When the gas-phase reaction Ir(iPr-amd)(cod) + NH3 → Ir(NH2)(cod) + HiPr-amd (cod: 1,5-cyclooctadiene, iPr-amd: N,N'-diisopropylacetamidinato) is calculated with transition-state theory on PBE0-D3(BJ) (remark: not checked against measurements; the saddle lies below the separated products; a species has a lower, rearranged form; the barrier from the reactants' complex may be much higher), the log10(k′/s⁻¹), with k′ the pseudo-first-order rate constant at 100 Pa co-reactant and 200 °C is -6.5, the log10(k′/s⁻¹), with k′ the pseudo-first-order rate constant at 100 Pa co-reactant and 300 °C is -3.5 and the log10(k′/s⁻¹), with k′ the pseudo-first-order rate constant at 100 Pa co-reactant and 400 °C is -1.5.
We ran r2SCAN on Pca2₁ Hf0.5Zr0.5O2 with Lu on 12.5% and Ta on 12.5% of the cation sites (cell relaxed to zero stress, single Hf12Zr12Lu4Ta4O64 SQS, all units switched together via the tetragonal structure) (remark: the same calculation in r2SCAN+rVV10 missed its lab check; real films switch at far lower fields) and found that its intrinsic switching field from the maximum slope of the energy path, forward is 11.6 MV/cm and its intrinsic coercive field for backward switching, from the steepest slope of the energy path is 12.4 MV/cm.